Computed values

CdGa2Br6 (C2/c) by r2SCAN+rVV10 => hole mass (at 16° from a) 0.98 m_e, hole mass (at 16° from the normal to the ab plane) 4.1 m_e, hole mass (along b) 10 m_e
Na₃CrRh₂Se₆ (sodium chromium rhodium selenide) (C2/m, #12) by r²SCAN => hole mass (at 15° from a) 1.4 m_e, hole mass (along b) 2.9 m_e, hole mass (at 15° from the normal to the ab plane) 4.3 m_e
CaCuF₅ (calcium copper fluoride) (C2/c, #15) by r²SCAN => hole mass (normal to the bc plane) 1.2 m_e, hole mass (along c) 21 m_e, hole mass (along b) 27 m_e
K₂SrPbO₄ (potassium strontium lead oxide) (P2/m, #10) by r²SCAN => hole mass (at 7° from the normal to the bc plane) 2.5 m_e, hole mass (along b) 2.5 m_e, hole mass (at 7° from c) 4.8 m_e
tin difluoride (C2/m, #12) by r2SCAN+rVV10 => hole mass (at 11° from [101]) 0.71 m_e, hole mass (along b) 3.0 m_e, hole mass (at 9° from [10−1]) 4.8 m_e
CsNa₂InBr₆ (cesium sodium indium bromide) (R3, #146) by r2SCAN+rVV10 => hole mass (in the ab plane) 4.2 m_e, hole mass (along c) 10 m_e
Zn3OF4 (Cc) by r²SCAN => hole mass (at 6° from c) 5.7 m_e, hole mass (at 6° from the normal to the bc plane) 33 m_e
Li5Ce5Si4N12 (P-4b2) by r²SCAN => hole mass (along c) 49 m_e
Mn₄MgSi₈O₂₂ (P1, #1) by r2SCAN+U => hole mass (along c) 3.1 m_e
SrZrCl₆ (strontium zirconium chloride) (R3̄, #148) by r2SCAN+rVV10 => hole mass (in the ab plane) 8.4 m_e, hole mass (along c) 5.7 m_e
C₁₀H₁₃Cl₃CoN₄ (Cc, #9) by r2SCAN+rVV10 => hole mass (at 4° from the normal to the bc plane) 25 m_e, hole mass (along b) 34 m_e
K₅TlCl₆ (potassium thallium chloride) (C2/m, #12) by r2SCAN+rVV10 => hole mass (at 11° from [101]) 4.1 m_e, hole mass (at 11° from [10−1]) 7.3 m_e, hole mass (along b) 27 m_e
barium calcium tantalate (P3̄m1, #164) by r²SCAN => hole mass (in the ab plane) 2.2 m_e, hole mass (along c) 2.7 m_e
Sr₃Ti₂VO₉ (strontium titanium vanadium oxide) (C2/m, #12) by r2SCAN+U => hole mass (at 18° from [10−1]) 2.0 m_e, hole mass (along b) 2.3 m_e
scandium sesquichloride (C2/m, #12) by r2SCAN+rVV10 => hole mass (at 21° from [101]) 2.1 m_e, hole mass (along b) 3.8 m_e, hole mass (at 8° from [10−1]) 24 m_e
LiLa₂WO₆ (lithium lanthanum tungsten oxide) (P2₁/c, #14) by r2SCAN+U => hole mass (along b) 9.1 m_e, hole mass (at 16° from the normal to the bc plane) 13 m_e